Calculated properties

Crystal, System, Functional, Remark, Result
polar o-phase (Pca21) ZrO2 (001) film with 6 layers of metal ions and vacuum on both sides, "polar axis [001], adsorbates: F⁻ (positive face) and H⁺ (negative face), 1 each per 27 Å²", HSE06 on r²SCAN+rVV10 geometries, "not checked against measurements; rough, as the bare film leaves this phase", "reaction energy relative to the bare film per pair of charges added to the surfaces, with uptake of HF (negative if favorable) -1.270 eV"
polar o-phase (Pca21) Hf0.5Zr0.5O2 (011) film with 8 layers of metal ions and vacuum on both sides, "polarization along the c axis, alternating Hf/Zr layers, NH2⁻ added to the positive side and H⁺ to the negative side, 1 of each per 37 Å² surface cell", LDA on r²SCAN+rVV10 geometries, "not checked against measurements; rough, as the bare film leaves this phase", "reaction energy relative to the bare film per pair of charges added to the surfaces, with uptake of NH3 (negative if favorable) -0.697 eV"
polar o-phase (Pca21) HfO2 (011) film with 8 layers of metal ions and vacuum on both sides, "polar along c, each face carrying 3 NH in place of 3 O per 37 Å²", r²SCAN on r²SCAN+rVV10 geometries, "not checked against measurements; includes the effect of the field from its faces' net charge; rough, as the bare film leaves this phase", "formation energy per NH replacing one O of the pristine slab, using NH3 and producing H2O (negative if favorable) 1.293 eV"